| Compound | Symmetry | System | Method | Remark | Result |
|---|---|---|---|---|---|
| trigonal Ti2PdNi3Al2 | P3m1 | - | r2SCAN-L | doubtful: the average over energy may be far from the value at the Fermi level itself, and can even change the other way | density of states within about 0.2 eV of the Fermi level 0.712 states/eV per atom |
| rhombohedral TiV2NiSi2 | R-3m | -4.5% biaxial strain in the (0001) plane | r2SCAN | doubtful: the average over energy may be far from the value at the Fermi level itself, and can even change the other way | density of states within about 0.2 eV of the Fermi level 0.808 states/eV per atom |
| orthorhombic CoAgInBi | Pmn2_1 | -2.25% uniaxial strain along [100] | LDA | - | density of states within about 0.2 eV of the Fermi level 0.587 states/eV per atom; energy relative to the unstrained cell 2.116 meV/atom; uniaxial stress, positive in tension -1.440 GPa |
| Rh5Au | P4/mmm | - | r2SCAN-L | - | density of states within about 0.2 eV of the Fermi level 1.374 states/eV per atom |